Computed values

formula  symmetry  method  remark  Pugh's ratio B/G  v_l [km/s]  v_t [km/s]  mean acoustic wave velocity [km/s]  T_Debye [K]  minimum lattice thermal conductivity [W m⁻¹ K⁻¹]
Zr2P  Pnma  DFT (r2SCAN)  metallic, and in good metals electrons carry most of the heat  2.05  5.79  3.14  3.51  393  0.95